When Y substituting for Zr paired with an O vacancy at the 180° domain wall on (010) in polar orthorhombic (Pca2₁) ZrO₂ (tetragonal mode unflipped at the wall, zero polar-layer shift, total defect charge +1, sites (0, 0, 0) and (-0.25, -0.25, 0.25) of the nonpolar prototype cell, 3-fold O site, areal pair density 1/(54 Å²)) is calculated with PBEsol on r2SCAN+rVV10 geometries (remark: not checked against measurements; the wall slides freely from some places; uncorrected for its images' field, which can attract the wall), the defect–wall interaction energy, with attraction counted as positive is 1.006 eV.

When Sc substituting for Ga paired with O substituting for N at the 180° domain wall on (101̄0) in wurtzite GaN ({10-10} inversion domain boundary, IDB* structure, charge state q = +1, defect at (0.333, 0.667, 0) and (0.333, 0.667, -0.5) in fractions of the nonpolar parent cell, defect coverage one per 99 Å²) is calculated with r2SCAN+rVV10 (remark: not checked against measurements; uncorrected for its images' field, which can attract the wall), the defect–wall interaction energy, with attraction counted as positive is -0.018 eV and the magnitude of the energy change of the defect from one domain to the other is 0.305 eV.

When Na-doped tetragonal PbTiO₃ (Na on the Pb site at a head-to-tail 90° (101) domain wall) (defect at (0, 0, 0) in the nonpolar prototype cell, charge -1, areal density on the wall of 1 per 89 Å²) is calculated with LDA on r2SCAN+rVV10 geometries (remark: not checked against measurements; the periodic cell distorts the wall's potential step; uncorrected for its images' field, which can attract the wall), the defect–wall interaction energy, with attraction counted as positive is 0.043 eV and the magnitude of the energy change of the defect from one domain to the other is 0.002 eV.

We ran HSE06 on r2SCAN+rVV10 geometries on F-doped tetragonal PbTiO₃ (F on the O site at a head-to-tail 90° (101) domain wall) (defect at (0.5, 0, 0.5) in the nonpolar prototype cell, charge +1, areal density on the wall of 1 per 89 Å²) (remark: not checked against measurements; the periodic cell distorts the wall's potential step; uncorrected for its images' field, which can attract the wall) and found that its defect–wall interaction energy, with attraction counted as positive is 0.086 eV and its magnitude of the energy change of the defect from one domain to the other is 0.002 eV.